First-principles data

crystal	space group	case	theory	remark	result
bare Si(100) slab with p(2×2) dimer buckling	-	C atom (in C5H5Mg; bonded to H, 2 C and Mg; one of 5 alike) of the adsorbed product of the step MgCp2 → Mg(C5H5)* + C5H5*, 0.85 nm⁻² coverage	r2SCAN+rVV10	the product may have lower forms	internuclear distance of the carbon-hydrogen bond 1.08 Å; d_C-C 1.42 Å; internuclear distance of the carbon-magnesium bond 2.33 Å; z coordinate relative to the highest non-hydrogen atom of the slab without adsorbate 3.3 Å
pristine Cu$_{2}$O (111) facet	-	C atom (in C5H8N2; bonded to 3 H and N; one of 2 alike) of reacted 1,3-dimethylimidazol-2-ylidene (turned into C5H8N2O (with O from the slab, with no bond to the surface)), 0.81 nm⁻² coverage	r2SCAN+rVV10	another termination may be more stable; the surface is metastable, as it has a lower form; includes a rearrangement of the slab; other products may be lower	internuclear distance of the carbon-hydrogen bond 1.09 Å; internuclear distance of the carbon-nitrogen bond 1.45 Å; z coordinate relative to the highest non-hydrogen atom of the slab without adsorbate 2.2 Å
bare (111)-oriented palladium surface	-	C atom (bonded to H and 2 C, and to Pd of the surface) of intact adsorbed Ru(EtCp)2, 0.95 nm⁻² coverage	r2SCAN+rVV10	partly dissociated, with a bond stretched by over 18%	internuclear distance of the carbon-hydrogen bond 1.09 Å; smallest bond length d(C–C) 1.47 Å; maximum C–C bond length 1.48 Å; interatomic distance of the C-Pd bond (adsorbate to substrate) 2.07 Å; z coordinate relative to the highest non-hydrogen atom of the slab without adsorbate 2.1 Å
dehydrated amorphous SiO$_{2}$ with strained, exposed Si sites and 1.4 free OH/nm²	-	C atom (bonded to 3 H and C; one of 4 alike) of intact adsorbed Si(OEt)4, 0.69 nm⁻² coverage	r2SCAN+rVV10	one small patch, and a learned potential made the glass; the surface is metastable, as it has a lower form; at best metastable, as a reacted form is lower	internuclear distance of the carbon-hydrogen bond 1.09 Å; d_C-C 1.51 Å; z coordinate relative to the highest non-hydrogen atom of the slab without adsorbate 2.3 Å
α-Al$_{2}$O$_{3}$ (0001) (hydroxylated, bridging OH: 15.3 nm⁻²)	-	C atom (bonded to H, 2 C and Mg; one of 3 alike) of intact adsorbed MgCp2, 0.73 nm⁻² coverage	r2SCAN+rVV10	partly dissociated, with a bond stretched by over 18%	internuclear distance of the carbon-hydrogen bond 1.08 Å; smallest bond length d(C–C) 1.41 Å; maximum C–C bond length 1.44 Å; internuclear distance of the carbon-magnesium bond 2.36 Å; z coordinate relative to the highest non-hydrogen atom of the slab without adsorbate 2.9 Å
β-Si$_{3}$N$_{4}$(0001) (6.0 NH$_{2}$/nm², 6.0 NH/nm²)	-	C atom (in a molecule with no bond to the surface; bonded to 3 H and C; one of 8 alike) of intact adsorbed Hf(NEt2)4, 0.67 nm⁻² coverage	r2SCAN+rVV10	-	internuclear distance of the carbon-hydrogen bond 1.09 Å; d_C-C 1.53 Å; z coordinate relative to the highest non-hydrogen atom of the slab without adsorbate 3.2 Å
bare (0001)-oriented ruthenium surface	-	C atom (bonded to H and 2 C, and to Ru of the surface; C-C 1.43 to 1.46 Å, C-surface Ru 2.22 Å) of intact adsorbed Ru(acac)3, 0.63 nm⁻² coverage	r2SCAN+rVV10	partly dissociated, with a bond stretched by over 18%	internuclear distance of the carbon-hydrogen bond 1.09 Å; z coordinate relative to the highest non-hydrogen atom of the slab without adsorbate 2.2 Å
clean (010) face of orthorhombic NiSi (Pnma, shortest axis b)	-	C atom (bonded to H and 2 C, and to Si of the surface; one of 2 alike) of intact adsorbed CpH, 0.89 nm⁻² coverage	r2SCAN+rVV10	the thin slab distorts; the surface is metastable, as it has a lower form	internuclear distance of the carbon-hydrogen bond 1.09 Å; smallest bond length d(C–C) 1.52 Å; maximum C–C bond length 1.53 Å; interatomic distance of the C-Si bond (adsorbate to substrate) 1.91 Å; z coordinate relative to the highest non-hydrogen atom of the slab without adsorbate 1.9 Å
bare (110)-oriented tungsten surface	-	C atom (bonded to H, 2 C and Hf, and to W of the surface) of intact adsorbed HfCp(NMe2)3, 0.88 nm⁻² coverage	r2SCAN+rVV10	partly dissociated, with a bond stretched by over 18%	internuclear distance of the carbon-hydrogen bond 1.09 Å; d_C-C 1.49 Å; internuclear distance of the carbon-hafnium bond 2.88 Å; interatomic distance of the C-W bond (adsorbate to substrate) 2.17 Å; z coordinate relative to the highest non-hydrogen atom of the slab without adsorbate 2.4 Å
distorted cubic TaN(100) without adsorbates	-	C atom (bonded to H and 2 C, and to Ta of the surface; C-C 1.45 to 1.46 Å, C-surface Ta 2.36 Å; one of 2 alike) of intact adsorbed CoCp2, 0.65 nm⁻² coverage	r2SCAN+rVV10	the thin slab distorts; the surface is metastable, as it has a lower form; partly dissociated, with a bond stretched by over 18%	internuclear distance of the carbon-hydrogen bond 1.09 Å; z coordinate relative to the highest non-hydrogen atom of the slab without adsorbate 1.7 Å
bare 4H-SiC(11-20)	-	C atom (in C2H5Zn; bonded to 3 H and C) of reacted ZnEt2 (split into C2H5Zn (on C and Si) and C2H5 (on Si)), coverage 0.93 per nm²	r2SCAN+rVV10	other products may be lower	internuclear distance of the carbon-hydrogen bond 1.09 Å; d_C-C 1.53 Å; z coordinate relative to the highest non-hydrogen atom of the slab without adsorbate 2.7 Å
(10$\bar{1}$0) surface of GaN with one NH$_{2}$ group bound to each outermost gallium atom and one hydrogen atom to each outermost nitrogen atom	-	C atom (in CH5GaN; bonded to 3 H and Ga) of the adsorbed product of the step N-GaMe2* + NH3 → N-GaMe(NH2)* + CH4 (earlier: GaMe3 binds at N-H and loses Me as CH4), 1.01 nm⁻² coverage	r2SCAN+rVV10	the product may have lower forms	internuclear distance of the carbon-hydrogen bond 1.09 Å; internuclear distance of the carbon-gallium bond 1.98 Å; z coordinate relative to the highest non-hydrogen atom of the slab without adsorbate 1.4 Å
C	Fd-3m	interstitial C next to interstitial H, charge 0, Cs symmetry	HSE06 at r2SCAN's lattice	-	carbon–hydrogen bond distance in the defect center 1.014 Å
(001)-oriented monoclinic ZrO$_{2}$ after surface hydroxylation (7.5 × 10¹⁴ OH/cm² in bridging sites)	-	C atom (in C9H21O3Ti; bonded to 3 H and C; one of 6 alike) of the adsorbed product of the step O-H* + Ti(OiPr)4 → O-Ti(OiPr)3* + iPrOH, 0.93 nm⁻² coverage	r2SCAN+rVV10	the product may have lower forms	internuclear distance of the carbon-hydrogen bond 1.09 Å; d_C-C 1.52 Å; z coordinate relative to the highest non-hydrogen atom of the slab without adsorbate 2.5 Å
Ir(111) slab with a p(2×2) array of O adatoms in threefold fcc positions (¼ monolayer)	-	C atom (in C7H9Ru; bonded to 3 H and C) of the adsorbed product of the step Ru(EtCp)2 → Ru(EtCp)* + EtCp*, 0.98 nm⁻² coverage	r2SCAN+rVV10	the product may have lower forms	internuclear distance of the carbon-hydrogen bond 1.09 Å; d_C-C 1.52 Å; z coordinate relative to the highest non-hydrogen atom of the slab without adsorbate 2.8 Å
hydroxylated (0001) surface of wurtzite ZnO with 5.6 bridging OH groups per nm²	-	C atom (in C6H15InN; bonded to 3 H and In) of the adsorbed product of the step O-H* + InMe2(dmp) → O-InMe(dmp)* + CH4 (dmp = 3-dimethylaminopropyl), 0.92 nm⁻² coverage	r2SCAN+rVV10	the slab has an unscreened polarization field; the product may have lower forms	internuclear distance of the carbon-hydrogen bond 1.09 Å; internuclear distance of the carbon-indium bond 2.17 Å; z coordinate relative to the highest non-hydrogen atom of the slab without adsorbate 2.7 Å